DFT results

MgCdH2O2F2 (space group Pm) was studied in r2SCAN+D3(BJ)-ATM, where its softest optical mode frequency at q = 0 (negative if unstable) equals 109.6 cm^-1, its one-third of the trace of the high-frequency dielectric tensor equals 2.585 and its directionally averaged long-wavelength refractive index equals 1.608.

rhombohedral ordered Rb0.8Cs0.2H (space group R-3m) was studied in r2SCAN+D4, where its mean atomic volume equals 27 Å³/atom.

orthorhombic CsSnCl3 (space group Pnma) was studied in DFT-HSE06, where its heat of formation equals -1.5 eV per atom.

hexagonal Ru5Al (space group P-6m2) was studied in r2SCAN+rVV10, where its calculated E_gap equals 0.0 eV.

orthorhombic HfSn2GeO8 (space group Cmm2) was studied in r2SCAN+D3(BJ), where its mean atomic volume equals 11 Å³/atom.

Within DFT-PBEsol, orthorhombic Hf2ZrN (space group Immm) is found to have an electronic DOS in a window of about ±0.2 eV centered on the Fermi energy of 0.683 states/eV per atom and a mean Fermi speed of 3.039 10⁵ m/s.

Within DFT-HSE06, orthorhombic K2OsO2Br3Cl (space group Fmm2) is found to have a mean nearest-neighbour distance of Br of 2.549 angstrom.

Within BLYP, cubic SrPdAg4 (space group F-43m) is found to have a mean atomic volume of 22 Å³/atom.